First-principles data

We ran r2SCAN on a (100)-oriented LaAgAs<sub>2</sub> surface (Pbcm, orthorhombic) (outermost layer LaAs, subsurface Ag) and found that its mean of the two principal surface stresses (tension positive) is 0.0 N/m. We ran r2SCAN on the (10-11) surface of MoB3 (R-3m) (ending in 2 B over Mo, 2 B and Mo) and found that its mean of the two principal surface stresses (tension positive) is 1.4 N/m. When a (101)-oriented BaNb<sub>4</sub>O<sub>6</sub> surface (P4/mmm, tetragonal) (outermost layer half a plane of BaNb, subsurface NbO<sub>2</sub>) is calculated with r2SCAN, the mean of the two principal surface stresses (tension positive) is 1.6 N/m. When the (001) surface of Y2PtSn (P21/m) (ending in Y over Sn) is calculated with r2SCAN, the mean of the two principal surface stresses (tension positive) is 1.1 N/m. When a (100)-oriented Mn<sub>2</sub>Ga<sub>2</sub>Ge surface (C2/m, monoclinic) (outermost layer half a plane of Ge, subsurface MnGa) is calculated with r2SCAN, the mean of the two principal surface stresses (tension positive) is -0.5 N/m. We ran r2SCAN on a (010)-oriented MgBe<sub>2</sub>S<sub>3</sub> surface (Cc, monoclinic) (outermost layer MgBeS, subsurface S) and found that its mean of the two principal surface stresses (tension positive) is 0.2 N/m. When a (101)-oriented Ca<sub>2</sub>Pd<sub>2</sub>Ag surface (Immm, orthorhombic) (outermost layer half a plane of Ag, subsurface Ca) is calculated with r2SCAN, the mean of the two principal surface stresses (tension positive) is 1.3 N/m. When a (101)-oriented α-diplatinum silicide surface (outermost layer Pt, subsurface Si) is calculated with r2SCAN, the mean of the two principal surface stresses (tension positive) is -0.5 N/m.